DFT-r2SCAN gives Cd4SSe3 (Pmn21) (at 4.5 GPa) a volume of 26.0 Å³/atom.